We ran r²SCAN+rVV10 on the band of the O-H stretch of hydrogen-bonded OH bonded to Al and Si (one mode per cell) at the reacting site after the step Al-O-H* + HfCl4 → Al-O-HfCl3* + HCl (earlier: AlMe3 monomer binds at O-H and loses Me as CH4, then H2O replaces the grafted group's Me with OH, releasing CH4 (twice)) on (101)-oriented alpha-cristobalite SiO2 with 4.9 Q3 Si-OH surface sites per nm² (computational cell 1.6 nm² in area) (remark: not checked against measurements; the product may have lower forms) and found that its infrared band strength per cell for out-of-plane polarisation is 240 km/mol.